{"formula": "Si(111) surface with all other sites capped by H", "case": "band of the symmetric Ge-H stretch of GeH3 bonded to Si (one mode per cell) at the reacting site after the step GeH4(g) → GeH3* + H* (at two neighbouring top atoms (bare Si and bare Si)), 1.2 nm² supercell", "xc": "r²SCAN+rVV10", "remark": "not checked against measurements; this method's intensities are noisy on Si and Ge, and weak ones by twofold or more; the product may have lower forms", "IR intensity per cell with the field normal to the surface [km/mol]": 31}
{"formula": "SiO₂(101) (α-cristobalite, 4.9 NH₂/nm²)", "case": "band of the antisymmetric C-H stretch of CH3 bonded to N (the lower in wavenumber of 2 such; 3 modes per cell) at the reacting site after the step N-H* + Hf(NEtMe)4 → N-Hf(NEtMe)3* + HNEtMe, 1.6 nm² supercell", "xc": "DFT (PBEsol)", "remark": "not checked against measurements; one of several forms of this termination; the product may have lower forms", "IR intensity per cell with the field normal to the surface [km/mol]": 18}